Simulation summary

| Compound | Symmetry | System | Theory | Remark | Result |
|---|---|---|---|---|---|
| YHg₂ | P6/mmm, #191 | - | HSE | - | lowest optical-branch frequency at the BZ center (negative for an imaginary mode) 39.43 cm-1 |
| InAl₃Ga₂N₆ | Cm, #8 | +3% biaxial strain in the (001) plane, other dimensions held | GGA-PBEsol | without LO-TO splitting | ω_max(Γ) 674 cm-1 |
| CdZn₅S₄Se₂ | P3m1, #156 | - | r²SCAN | - | calculated Eg (direct) 1.330 eV |
| TiMoN | P4/nmm, #129 | - | PET-OMAD-S (machine-learned potential) | - | shear modulus (VRH average) 137.3 GPa; E_Hill 349.2 GPa; elastic constant C11 403.8 GPa; elastic constant C12 144.3 GPa; elastic constant C13 178.2 GPa; elastic constant C33 507.0 GPa |
| Sr₂PtH₄ | I4/mmm, #139 | - | LDA+SOC | - | B0 53 GPa |
| Pb₂SBr₂ | R3̄m, #166 | - | GLLB-SC | - | electron effective mass 0.36 m_e |
| LaCoZnGa2 | I-4m2 | - | HSE | - | density of states N(E) averaged over approximately EF ± 0.2 eV 0.364 states/eV per atom; degree of spin polarisation around EF -5.54 %; shear modulus (VRH average) 56.61 GPa; E_Hill 137.3 GPa; elastic constant C11 160.7 GPa; elastic constant C12 26.57 GPa |
| Mg₃Zn₃SiO₈ | C2/m, #12 | - | r²SCAN | - | ρ_calc 4.811 g/cc; mean nearest-neighbour distance 1.960 Å; a 8.359 Å; cell parameter along the b axis 8.380 Å; lattice parameter c 5.911 Å; conventional-cell β 134.9 ° |
| Sr₂Au | Pnnm, #58 | - | HISS | - | mean atomic volume 43 Å³ per atom |
| Be2ZnCdSe4 | Pc | - | GGA-PBEsol | - | mean atomic volume 21 Å³ per atom |
| LaTaO4 | Cmc21 | -3.6% biaxial strain in the (010) plane, other dimensions held | r²SCAN | - | mean nearest-neighbour distance 1.995 Å; shortest O–X distance (X in the first shell) 1.877 Å; distance from O to its farthest first-shell neighbor 2.068 Å |
| YBiO₂S | P3m1, #156 | - | GGA-PBEsol | - | directionally averaged long-wavelength refractive index 2.724; refractive index difference ne − no 0.001 |